DFT results

r²SCAN gives Al3C (R-3m) a partial DOS of Al 3p states at EF per eV and Al atom of 0.22 and a partial DOS of C 2p states at EF per eV and C atom of 0.13.
r²SCAN+rVV10 shifted to the HSE06 gap predicts that CuInTeS (I212121) has a refractive index in the long-wavelength limit of 3.10, an electronic dielectric constant of 9.63, a 589 nm refractive index of 3.49, a static electronic birefringence of 0.099, a refractive-index anisotropy at 589 nm of 0.245 and a photon energy at which the direct absorption coefficient reaches 1 μm⁻¹ of 0.86 eV.
HSE gives Mg6ZnVO8 (P4/mmm) a magnitude of the largest V magnetic moment within atomic spheres of 2.21 μ_B.
r²SCAN+rVV10 shifted to the HSE06 gap predicts that RbCaBi (P4/nmm) has a refractive index in the long-wavelength limit of 2.61, an electronic dielectric constant of 6.81, a 589 nm refractive index of 3.28, a static electronic birefringence of 0.034, a refractive-index anisotropy at 589 nm of 0.206 and a photon energy at which the direct absorption coefficient reaches 1 μm⁻¹ of 1.67 eV.
r²SCAN predicts that Sc2ZrNiCu2In3 (Amm2) has a single-crystal elastic constant C11 of 116 GPa, a single-crystal elastic constant C12 of 97.2 GPa, a single-crystal elastic constant C13 of 91.7 GPa, a single-crystal elastic constant C22 of 172 GPa, a single-crystal elastic constant C23 of 62.2 GPa and a single-crystal elastic constant C33 of 183 GPa.
r²SCAN+rVV10 gives InCl2F (Immm) an electron effective mass of 0.43 m_0.
r²SCAN gives BaP2O6 (P212121) a number of 5p electrons per barium atom in filled states of 6.0, a normalized first moment of the occupied Ba 5p projected density of states about the VBM of -9.87 eV, a number of 3p electrons per phosphorus atom in filled states of 1.2, a normalized first moment of the occupied P 3p projected density of states about the VBM of -5.47 eV, a number of 2p electrons per oxygen atom in filled states of 5.1 and a normalized first moment of the occupied O 2p projected density of states about the VBM of -2.75 eV.
HSE predicts that Gd2V2O7 (P-1) has a calculated energy band gap of 2.67 eV.
r²SCAN gives TaNbCrMn (P4mm) a nearest-neighbour bond length d(Nb–Mn) of 2.65 Å, a nearest-neighbour bond length d(Ta–Mn) of 2.65 Å and a nearest-neighbour bond length d(Nb–Cr) of 2.67 Å.
r²SCAN+rVV10 predicts that Cs4CaSn3Se9 (R3) has an average Bader volume of Cs of 38.2 Å^3, an average Bader volume of Ca of 14.5 Å^3, an average Bader volume of Sn of 21.1 Å^3 and an average Bader volume of Se of 38.3 Å^3.
r²SCAN predicts that Ti3Co2Au3 (P-62m) has a single-crystal elastic constant C11 of 289 GPa, a single-crystal elastic constant C12 of 124 GPa, a single-crystal elastic constant C13 of 95.7 GPa, a single-crystal elastic constant C33 of 224 GPa and a single-crystal elastic constant C44 of 62.6 GPa.
r²SCAN+rVV10 gives the 119Sn Mössbauer spectrum of SnBr2 (Pnma) a Sn IS vs. CaSnO3 or SnO2 of 3.96 mm/s, a Mössbauer quadrupole splitting of tin of 0.57 mm/s, a Vzz(Sn) of -6.71 ×10²¹ V/m² and a Sn quadrupolar asymmetry parameter ηQ of 0.34.
r²SCAN predicts that AlSbO4 (I41md) has a single-crystal elastic constant C11 of 463 GPa, a single-crystal elastic constant C12 of 18.0 GPa, a single-crystal elastic constant C13 of 143 GPa, a single-crystal elastic constant C33 of 491 GPa, a single-crystal elastic constant C44 of 139 GPa and a single-crystal elastic constant C66 of 62.8 GPa.
r²SCAN predicts that Mg6PtZn5 (P2/m) has a Bader partial charge averaged over Mg sites of 1.56 e, a Bader partial charge averaged over Pt sites of -2.78 e and a Bader partial charge averaged over Zn sites of -1.31 e.
r²SCAN predicts that Ag2PdO2 (C2/m) has a calculated direct band gap deformation potential ∂Eg,dir/∂ln V of -1.60 eV and an inverse volume compressibility of 93.6 GPa.
r²SCAN gives TiPtZn (P-62m) a width of the hyperbolic region of 0.00 eV and an average imaginary part of the interband relative permittivity (800–2500 nm) of 34.
r²SCAN gives NbP4O12 (C2/c) an effective hole mass parallel to b of 36 m_0.
r²SCAN predicts that KEu2Si4O10F (P21/c) has a density of states effective mass for electrons of 0.47 m_0, an electron effective density of states (Nc) at room temperature of 8.1e+18 cm^-3, an energy offset of the next same-spin conduction band of 0.54 eV, an absolute energy difference between the majority- and minority-spin conduction band edges of 0.10 eV, a hole DOS effective mass of 29 m_0 and an effective density of states in the valence band at room temperature of 3.9e+21 cm^-3.
r²SCAN gives BaRuZn2Ga (P4/mmm) an interband imaginary permittivity ε″ at 0.5 eV of 8.2, an interband imaginary permittivity ε″ at 0.75 eV of 8.0, an interband imaginary permittivity ε″ at 1 eV of 6.5, an interband imaginary permittivity ε″ at 1.25 eV of 4.6, an interband imaginary permittivity ε″ at 1.5 eV of 4.3 and an interband imaginary permittivity ε″ at 2 eV of 8.4.
r²SCAN gives Sr2PdCu2 (C2/m) a Bader partial charge averaged over Sr sites of 1.32 e, a Bader partial charge averaged over Pd sites of -1.16 e and a Bader partial charge averaged over Cu sites of -0.74 e.
r²SCAN predicts that VWMoCr (F-43m) has a local magnetic moment on V of -0.85 μ_B, a local magnetic moment on W of -0.29 μ_B, a local magnetic moment on Mo of 0.31 μ_B and a local magnetic moment on Cr of 1.37 μ_B.
r²SCAN+rVV10 gives C10H8CaO11Zn (P2/c) an E_hull of 121 meV per atom, a cohesive energy per atom of 5.25 eV per atom and a density of 2.28 g/cm³.
r²SCAN gives CuCdF6 (R-3) a Vzz(F) of 24.2 ×10²¹ V/m² and a F quadrupolar asymmetry parameter ηQ of 0.18.
r²SCAN gives Y2CSe (P63/mmc) an in-plane (ab) hole effective mass of 0.44 m_0 and a m*h,∥c of 0.40 m_0.